First-principles data

Task: estimate the PET-MAD-S 1.6 (machine-learned potential) result for HfTi3S2Se4Te2 in Cm (remark: doubtful: it includes the strain energy of another functional's geometry).
Answer: energy of mixing from Hf2SSe2Te and Ti2SSe2Te in the Pm structure 13.57 meV/atom

Task: estimate the PET-MAD-S 1.6 (machine-learned potential) result for Hf3TiS2Se4Te2 in Cm (remark: doubtful: it includes the strain energy of another functional's geometry).
Answer: energy of mixing from Hf2SSe2Te and Ti2SSe2Te in the Pm structure 14.70 meV/atom